Calculated properties

| formula | symmetry | system | theory | remark | result |
|---|---|---|---|---|---|
| SrS2O6 | - | Cl on the S site (ClS) in a sheet, 25% Cl substitution | WC | - | total spin moment per cell 1 μ_B; largest on-site spin moment 0.214 μ_B |
| Heusler MnCo2Ge | - | Li on the Co site (LiCo), 1 out of 16 | r2SCAN | doubtful: the average over energy may be far from the value at the Fermi level itself, and can even change the other way | spin polarization P close to the Fermi level 32.03 % |
| Sn2NiF6 | - | two-dimensional crystal | HSE06 | - | calculated max. energy gap near EF 4.773 eV; calculated energy separation between the highest filled and lowest empty states 4.773 eV; largest on-site spin moment 1.793 μ_B |
| Nb3Mo3CN5 | #156 | neutral N vacancy (VN) (site 5 of 5), calculated in a cell of 48 atoms | MS-B86bl | - | density of states N(E) averaged over approximately EF ± 0.4 eV 0.503 states/eV per atom |
| La2Ni2O5 | #15 | P on the O site (PO) (4-fold site), 1 out of 20 | r2SCAN | - | cell length a 8.738 Å; lattice parameter b 7.300 Å; c-axis lattice parameter 7.371 Å; average distance from the impurity site to the 2 nearest atoms 2.081 Å; change in cell volume per atom 2.934 % |
| KTaO3 | #65 | neutral O vacancy (VO) (site 3 of 3), calculated in a cell of 30 atoms | r2SCAN | doubtful: the moment doesn't fit the electron count, so bands are partly filled on this k-mesh | total spin moment per cell 1.502 μ_B; largest on-site spin moment 0.096 μ_B |
| TiHfTaSe6 | #8 | two-dimensional crystal, number of layers: 1 | rVV10 | - | density of states N(E) averaged over approximately EF ± 0.2 eV 0.457 states/eV per atom |
| zinc-blende HgSe | F-43m | Fe substituting for Hg, 1 in 27 | HSE06 | - | total spin moment per cell 4 μ_B; largest on-site spin moment 3.813 μ_B |
| (101) Ga6Sn surface | #125 | 4.7 Å thick film | r2SCAN | - | specific surface energy 0.5 J/m² |
| ZrTi3Ge3Si5 | P2 | Al substituting for Ge (next to 2 Ge, 7 Si, 3 Ti and 2 Zr), 1 in 9 | r²SCAN+D3(BJ) | - | density of states N(E) averaged over approximately EF ± 0.4 eV 0.366 states/eV per atom |
| (001) low-temperature orthorhombic NaCN surface | #59 | 14.6 Å thick film | r2SCAN | - | E_vac − E_VBM 7.4 eV |
| RbGaSbH | P3m1 | - | r2SCAN | - | cell length a 4.395 Å; c-axis lattice parameter 6.302 Å |